Simulation summary

## LiLa2FeO6 (space group No. 148), Ag-on-Li substitution (Ag_Li), 1 of 4 replaced
r²SCAN results
remark: not the ground state
a: 5.534 Å
unit cell dimension c: 13.21 Å
⟨dNN⟩ (dopant site, 6-fold coordination): 2.182 Å
relative change in volume per atom: 4.167 %

## ZnMoF6(11-20) slab (space group No. 148), 13.0 Å thick film
PBEsol results
net magnetic moment μ: 0.25 μ_B/atom

## Sn3AsTe2, (110) film, about 12 Å thick (on the ordered crystal's own axes), with Hf for the outermost Sn
HSE12s results
calculated band gap: 0.16 eV

## Ni4Al (space group No. 87)
EAM (force field) results
Hill-averaged shear modulus GH: 65.56 GPa
isotropic Young's modulus in the Voigt–Reuss–Hill (VRH) scheme: 174.5 GPa
elastic stiffness c11: 240.7 GPa
elastic stiffness c12: 115.7 GPa
elastic stiffness c13: 155.9 GPa
elastic stiffness c33: 209.7 GPa